Simulation summary

Formula  Space group  Functional  Result
Y5Mg  P4/mmm, no. 123  r²SCAN  nearest neighbours (Y–Mg) 3.31 Å; nearest neighbours (Y–Y) 3.54 Å
MgCdGeCl6  P42nm, no. 102  r2SCAN+rVV10  nearest neighbours (Mg–Cl) 2.50 Å; nearest neighbours (Cd–Cl) 2.61 Å; nearest neighbours (Ge–Cl) 2.63 Å
Ca5As3H  P63/mcm  r²SCAN  nearest neighbours (Ca–H) 2.67 Å; nearest neighbours (Ca–As) 2.89 Å
Cs3Ag2PbF9  P-3m1  r²SCAN  nearest neighbours (Ag–F) 2.25 Å; nearest neighbours (Pb–F) 2.29 Å; nearest neighbours (Cs–F) 3.10 Å
Rb4Pa3US12  Im-3m, no. 229  r2SCAN+rVV10  nearest neighbours (U–S) 2.60 Å; nearest neighbours (Pa–S) 2.61 Å; nearest neighbours (Rb–S) 3.69 Å
Hf2PdAg3  P4mm, no. 99  r²SCAN  nearest neighbours (Hf–Pd) 2.80 Å; nearest neighbours (Hf–Ag) 2.81 Å; nearest neighbours (Ag–Ag) 2.85 Å
La6Ag2N  P21/c, no. 14  r²SCAN  nearest neighbours (La–N) 2.54 Å; nearest neighbours (La–Ag) 3.10 Å
ScHfTe4  P2/m, no. 10  r2SCAN+rVV10  nearest neighbours (Hf–Te) 2.86 Å; nearest neighbours (Sc–Te) 2.89 Å